Formula  Space group  Case  Functional  Remark  Result
cubic RhYSb  F4̄3m  -  N12  -  mean density of states in a window of roughly ±0.2 eV centred on E_F 1.036 states/eV per atom; ⟨v_F⟩ 3.274 10⁵ m/s; G_H 43.19 GPa; Hill-averaged Young's modulus 114.2 GPa; elastic stiffness constant C11 181.2 GPa; elastic stiffness constant C12 69.47 GPa
tetragonal VTa₈  I4/mmm  (1 0 0) face, 9.7 Å thin film  HISS  -  mean density of states in a window of roughly ±0.2 eV centred on E_F 0.674 states/eV per atom
HfZrCoSi2  C2/m  (010) surface, 5.8 Å film  PBEsol  -  mean density of states in a window of roughly ±0.2 eV centred on E_F 0.979 states/eV per atom
TiMoAl4  -  (001) film, about 12 Å thick ({001} on the underlying tetragonal axes)  MS1  -  mean density of states in a window of roughly ±0.2 eV centred on E_F 0.506 states/eV per atom; maximum site-projected spin moment 0.356 μB
Pd4CuIn  C2/m  (110) surface, 10.4 Å film  LDA (VWN)  -  mean density of states in a window of roughly ±0.2 eV centred on E_F 0.548 states/eV per atom
rhombohedral Sn₂Ni₂Cu₃Ag  R3̄m  (112̄0) face, 8.6 Å thin film  r²SCAN  -  mean density of states in a window of roughly ±0.2 eV centred on E_F 0.435 states/eV per atom
tetragonal PdCo₄Hf₅  P4/mmm  (1 0 1) face, 9.2 Å thin film  HSE06  -  mean density of states in a window of roughly ±0.2 eV centred on E_F 0.392 states/eV per atom; degree of spin polarisation around E_F 39.41 %; maximum site-projected spin moment 1.811 μB
tetragonal Mo₄W₂Nb  I4mm  (1 0 0) face, 7.9 Å thin film  vdW-DF3-opt2  -  mean density of states in a window of roughly ±0.2 eV centred on E_F 1.121 states/eV per atom
IrNb  -  thin (101)-oriented layer, ~9 Å thick, outermost Nb replaced by V  MGGAC  -  mean density of states in a window of roughly ±0.2 eV centred on E_F 0.751 states/eV per atom; degree of spin polarisation around E_F 1.17 %; maximum site-projected spin moment 1.805 μB
CoNiCu4  P3m1  (11-20) surface, 5.0 Å film  AM05  -  mean density of states in a window of roughly ±0.2 eV centred on E_F 0.788 states/eV per atom; degree of spin polarisation around E_F -54.30 %; maximum site-projected spin moment 1.871 μB
ScLaP₂  -  thin (112̄0)-oriented layer, ≈12-Å-thick layer with the outermost La substituted by Y, indices in the ordered crystal's lattice basis  PBEsol  -  mean density of states in a window of roughly ±0.2 eV centred on E_F 0.362 states/eV per atom
CaLa2Pt2  P4/mbm  (100) surface, 4.0 Å film  r²SCAN  -  mean density of states in a window of roughly ±0.2 eV centred on E_F 0.995 states/eV per atom
Al2Cu  P21/m  (010) surface, 8.4 Å film  r²SCAN  doubtful  mean density of states in a window of roughly ±0.2 eV centred on E_F 0.264 states/eV per atom
AgAl  P21/m  (001) surface, 19.9 Å film  HSE06  -  mean density of states in a window of roughly ±0.2 eV centred on E_F 0.222 states/eV per atom
Bi₂In₈Au  -  thin (100)-oriented layer, ≈8-Å-thick layer with the outermost In substituted by Ga, indices in the ordered crystal's lattice basis  PBEsol  -  mean density of states in a window of roughly ±0.2 eV centred on E_F 0.513 states/eV per atom
tetragonal SnHf₈  I4/mmm  (1 1 0) face, 13.4 Å thin film  r²SCAN+SOC  -  mean density of states in a window of roughly ±0.2 eV centred on E_F 1.429 states/eV per atom
TiNb2Mo4Al  R-3m  (10-10) surface, 6.5 Å film  r²SCAN  -  mean density of states in a window of roughly ±0.2 eV centred on E_F 1.097 states/eV per atom
tetragonal Ni₃GeSe₄  I4̄2m  (1 0 0) face, 8.1 Å thin film  HISS  -  mean density of states in a window of roughly ±0.2 eV centred on E_F 0.432 states/eV per atom
rhombohedral NiTi₃S₆  R3̄  (112̄0) face, 11.5 Å thin film  PBEsol  -  mean density of states in a window of roughly ±0.2 eV centred on E_F 0.376 states/eV per atom
tetragonal AlCu₂Ni  I4/mmm  (1 0 0) face, 3.5 Å thin film  HSE06  -  mean density of states in a window of roughly ±0.2 eV centred on E_F 0.433 states/eV per atom
Pt3CuAl6  P3m1  -  HSE03  -  mean density of states in a window of roughly ±0.2 eV centred on E_F 0.169 states/eV per atom
tetragonal RhCrTi₂  P4/mmm  -  HSE06  -  mean density of states in a window of roughly ±0.2 eV centred on E_F 0.626 states/eV per atom; ⟨v_F⟩ 4.078 10⁵ m/s
tetragonal Ni₂Nb  I4/mmm  -  r²SCAN+rVV10  -  mean density of states in a window of roughly ±0.2 eV centred on E_F 0.505 states/eV per atom; ⟨v_F⟩ 3.791 10⁵ m/s
rhombohedral NiMnSe₃  R3̄  -  rMS-RPBEl  -  mean density of states in a window of roughly ±0.2 eV centred on E_F 0.569 states/eV per atom; degree of spin polarisation around E_F -1.98 %; maximum site-projected spin moment 2.981 μB
Mg2La3In4  C2/m  (010) surface, 7.4 Å film  r²SCAN  -  mean density of states in a window of roughly ±0.2 eV centred on E_F 0.904 states/eV per atom
tetragonal Mo₃Ta₅  P4/mmm  (1 1 0) face, 6.8 Å thin film  r²SCAN  -  mean density of states in a window of roughly ±0.2 eV centred on E_F 0.906 states/eV per atom
tetragonal Zn₂Ag₂La  I4/mmm  (1 0 0) face, 8.5 Å thin film  r²SCAN  doubtful  mean density of states in a window of roughly ±0.2 eV centred on E_F 0.583 states/eV per atom
tetragonal Ga₂CuPdCa  I4̄m2  (1 0 0) face, 4.2 Å thin film  PBEsol  -  mean density of states in a window of roughly ±0.2 eV centred on E_F 0.551 states/eV per atom
V2GaC  R-3m  (11-20) surface, 8.7 Å film  r²SCAN  -  mean density of states in a window of roughly ±0.2 eV centred on E_F 0.660 states/eV per atom
orthorhombic NbTi₂B₄  Immm  -  HSE12+SOC  -  mean density of states in a window of roughly ±0.2 eV centred on E_F 0.202 states/eV per atom
η-trimanganese dinitride  -  (1 0 1) face, 5.4 Å thin film  PBEsol  not the ground state; doubtful: the cells may be in different spin or electronic states, so their differences needn't come from the stated change  mean density of states in a window of roughly ±0.2 eV centred on E_F 0.730 states/eV per atom; degree of spin polarisation around E_F -8.59 %; maximum site-projected spin moment 1.167 μB
tetragonal Al₂RhRu₂Nb  P4mm  -  PBEsol  -  mean density of states in a window of roughly ±0.2 eV centred on E_F 0.498 states/eV per atom; G_H 94.88 GPa; Hill-averaged Young's modulus 248.9 GPa; elastic stiffness constant C11 317.5 GPa; elastic stiffness constant C12 137.4 GPa; elastic stiffness constant C13 188.1 GPa